Crystal	Symmetry	System	measured	Method	Remark	Result
Sc2BiO2	I4/mmm, No. 139	-	-	r²SCAN+rVV10	-	magnetization M 0.0 μ_B/atom
SnGaAgSe4	I-4, No. 82	-	-	HSE06+D3	-	volume 26 Å³/atom
MgZn4Se5	P3m1	(11-20) surface	-	r²SCAN+rVV10	-	surface energy σ 0.5 J/m²
MnNiSb2O6	C2/c, No. 15	-	-	r²SCAN+U	-	calculated VBM–CBM gap 0.6 eV
BiScO4	I41md	(100) surface	-	DFT (r2SCAN)	-	ionisation energy 7.4 eV
InSb3S6	P2_1/m, No. 11	-	-	HSE06, with r²SCAN's spin-orbit correction	-	calculated absorber energy bandgap (E_g) in the photodiode 1.05 eV
Sn5Te6	C2/m, No. 12	(110) surface plane	-	DFT (r2SCAN)	-	surface energy σ 0.2 J/m²
NaTlNiF6	P-31c	-	-	r²SCAN+U	-	G 21 GPa; elastic modulus 54 GPa
Sc3YS6	R-3, No. 148	temperature: 300, mass of: Y, mass: 45.0	-	Boltzmann equation in r²SCAN+rVV10, with Y's mass set to 45	-	κ_l,avg (300 K, BTE, r2SCAN, mass of one element modified) 3.65 W/(m·K); lattice thermal conductivity along the most conductive direction at 300 K (BTE, r2SCAN, atomic mass of one element changed) 3.78 W/(m·K); lowest directional κ_L at 300 K (r2SCAN, phonon BTE, mass of one element altered) 3.58 W/(m·K); r2SCAN-BTE phonon thermal conductivity anisotropy factor (highest/lowest direction) at 300 K after changing the atomic mass of one element 1.06; orientationally averaged lattice thermal conductivity κ_l at 300 K with monoisotopic elements and mass substitution on one species (Peierls–Boltzmann equation, r2SCAN) 3.65 W/(m·K); mean fractional linewidth ⟨Γ/ω⟩ at T = 300 K from the phonon BTE (r2SCAN, one element assigned a different mass) 2.10 %
alpha-silicon nitride	-	(11-20) surface plane	Si3N4 (phase not stated): mean surface energy = 1.8 J/m² (clean powder)	DFT (r2SCAN)	may be polar	surface energy σ 2.7 J/m²
Sn2InTe3	P-3m1, No. 164	-	-	r²SCAN+rVV10	-	enthalpy of formation -0.3 eV per atom
Be2ZnSe3	Cc, No. 9	-	-	ensemble Monte Carlo (on r²SCAN's valleys corrected by HSE06)	-	drop in electron drift velocity from its peak to its value at twice the peak field 11 %; peak electron drift velocity 1.38 10⁷ cm/s; field strength at which the electron drift velocity rises to 90% of its maximum 80 kV/cm; electron drift mobility in the field direction from Monte Carlo simulation 340 cm²/(V s); average energy per electron in an electric field of 100 kV/cm 0.125 eV; electron v_avg from x = 0 to 50 nm under an applied field of 100 kV/cm 1.34 10⁷ cm/s
MgAlO4B	Ccc2, No. 37	-	-	hybrid DFT (HSE06)	-	BTE-calculated a-axis lattice thermal conductivity κ_L at T = 300 K at the HSE06 level 1.73 W/(m·K); bb component of the lattice thermal conductivity tensor at 300 K (BTE with HSE06 force constants) 1.64 W/(m·K); lattice part of the thermal conductivity parallel to c at 300 K (Boltzmann transport theory, HSE06 hybrid DFT) 1.76 W/(m·K); phonon mean free path at which the normalized cumulative κ_L reaches 0.5 (BTE with HSE06, T = 300 K) 2.0 nm; orientation-averaged phonon thermal conductivity at 300 K excluding phonon-isotope scattering (BTE with the HSE06 hybrid functional) 1.73 W/(m·K); four-phonon scattering fraction for heat-carrying phonons at 300 K (BTE, HSE06) 21.7 %
monoclinic Lu2O3	C2/m	-	-	harmonic phonons in HSE06 (as a correction to r²SCAN's)	-	average phonon frequency (HSE06) 306 1/cm; HSE06 zero-point energy 56.9 meV/atom; HSE06-calculated lowest vibrational frequency among modes that double the unit cell (negative for an unstable mode) 39 1/cm; HSE06 maximum phonon frequency ω_max 648 1/cm; per-axis RMS thermal displacement of O atoms at 0 K from HSE06 0.0547 Å; average force constant of oxygen (HSE06) 179 N/m
Ti11O14	C2/m, No. 12	-	-	DFT (r2SCAN)	-	crystallographic density D_x 4.98 g/cc; energy relative to competing phases 62 meV/atom; cohesion energy 6.61 eV per atom; density of states at the Fermi level 0.34 per eV per atom
rock-salt CaO	Fm-3m	temperature: 600	-	hybrid DFT (HSE06)	-	HSE06 BTE lattice thermal conductivity κ_L in the best-conducting direction at 600 K 11.25 W/(m·K); orientation-averaged phonon thermal conductivity at 600 K excluding phonon-isotope scattering (BTE with the HSE06 hybrid functional) 11.40 W/(m·K); four-phonon scattering fraction for heat-carrying phonons at 600 K (BTE, HSE06) 18.4 %; phonon mean free path at which the normalized cumulative κ_L reaches 0.5 (BTE with HSE06, T = 600 K) 13.3 nm; BTE-calculated a-axis lattice thermal conductivity κ_L at T = 600 K at the HSE06 level 11.25 W/(m·K); bb component of the lattice thermal conductivity tensor at 600 K (BTE with HSE06 force constants) 11.25 W/(m·K)
Co4FeMn5	P4/mmm, No. 123	-	-	DFT (r2SCAN)	the magnetic order is undecided	magnetization M 1.8 μ_B/atom
Mg5CdS6	C2/m	-	-	hybrid DFT (HSE06)	-	enthalpy of formation -1.4 eV per atom
Al2ZnGeN4	I-42m, No. 121	-	-	phonons at Γ and the response to a field (r²SCAN)	-	static permittivity entered in the AMSET transport calculation 8.8; effective polar optical phonon energy 97 meV
Zr4Al2S	C2/m	-	-	r²SCAN+rVV10	-	crystallographic density D_x 5.38 g/cc; energy relative to competing phases 45 meV/atom; cohesion energy 5.77 eV per atom; density of states at the Fermi level 0.62 per eV per atom
DyCo3Si2	Imma	-	-	DFT (r2SCAN)	-	r2SCAN electron-phonon resistivity at 300 K in the lowest-resistivity direction, including any SOC correction 10.48 μΩ·cm
Pr4As3Se	Cmmm, No. 65	-	-	DFT (r2SCAN)	-	B_0 75 GPa
CoHo3O6	Cmc2_1, No. 36	-	-	hybrid DFT (HSE06)	4f levels left out	calculated minimum direct energy gap 3.30 eV
B3 beryllium telluride	-	temperature: 600	-	r²SCAN+rVV10	-	κ_ph ∥ c (600 K, BTE, r2SCAN) 40.21 W/(m·K)